DFT results

DFT-PBEsol run on Ag2AlGaTe4 (I-4) finished: electron effective mass = 0.07 m0
PET-MAD-S 1.6 (machine-learned potential) run on HfWSi4 (F222) finished: volume per atom = 14.5 Å³ per atom
DFT-PBEsol run on Cu4TiS4 (I-42m), -4.5% biaxial strain in the (001) plane finished: electron effective mass = 0.80 m0
DFT-PBE run on MgZnO2 (R3m), at 6 GPa finished: volume per atom = 11.9 Å³ per atom